Calculated properties

* C6H16Cl2N2O3 (#4): r2SCAN+rVV10 density of states effective mass for electrons 1.1 m₀, N_C (300 K) 2.9e+19 per cm³, splitting between the lowest and second-lowest conduction bands 0.64 eV, hole eff. mass 8.1 m₀, hole DOS mass m_dh 9.2 m₀, hole effective density of states (Nv) at room temperature 7e+20 per cm³
* C9H9F3N4O4 (#2): r2SCAN+rVV10 density of states effective mass for electrons 9.3 m₀, N_C (300 K) 7.1e+20 per cm³, splitting between the lowest and second-lowest conduction bands 0.01 eV, hole eff. mass 8.6 m₀, hole DOS mass m_dh 6.6 m₀, hole effective density of states (Nv) at room temperature 4.3e+20 per cm³
* Pb4O2(SO4)(OH)2 (P-1): r2SCAN+rVV10 density of states effective mass for electrons 0.95 m₀, N_C (300 K) 2.3e+19 per cm³, splitting between the lowest and second-lowest conduction bands 0.37 eV, hole eff. mass 2.0 m₀, hole DOS mass m_dh 3.9 m₀, hole effective density of states (Nv) at room temperature 1.9e+20 per cm³
* RbInS2 (#140): r2SCAN+rVV10 density of states effective mass for electrons 0.32 m₀, N_C (300 K) 4.6e+18 per cm³, splitting between the lowest and second-lowest conduction bands 1.42 eV, hole eff. mass 1.3 m₀, hole DOS mass m_dh 2.9 m₀, hole effective density of states (Nv) at room temperature 1.2e+20 per cm³
* La3AsO6 (Cmc21): r²SCAN density of states effective mass for electrons 9.4 m₀, N_C (300 K) 7.2e+20 per cm³, splitting between the lowest and second-lowest conduction bands 0.00 eV, hole eff. mass 4.7 m₀, hole DOS mass m_dh 11 m₀, hole effective density of states (Nv) at room temperature 8.8e+20 per cm³
* Cs2CeP2S7 (C2): r2SCAN+rVV10 density of states effective mass for electrons 7.7 m₀, N_C (300 K) 5.4e+20 per cm³, energy separation to the next conduction band of the same spin 0.01 eV, opposite-spin CB edge relative to the overall CB minimum 0.50 eV, hole DOS mass m_dh 14 m₀, hole effective density of states (Nv) at room temperature 1.3e+21 per cm³
* cubic double perovskite Sr2CdWO6: r²SCAN density of states effective mass for electrons 5.0 m₀, N_C (300 K) 2.8e+20 per cm³, splitting between the lowest and second-lowest conduction bands 0.50 eV, hole eff. mass 0.72 m₀, hole DOS mass m_dh 7.9 m₀, hole effective density of states (Nv) at room temperature 5.6e+20 per cm³
* CsCo(SO4)2 (P-1): r2SCAN+U density of states effective mass for electrons 21 m₀, N_C (300 K) 2.5e+21 per cm³, energy separation to the next conduction band of the same spin 0.16 eV, hole eff. mass 9.6 m₀, hole DOS mass m_dh 13 m₀, hole effective density of states (Nv) at room temperature 1.2e+21 per cm³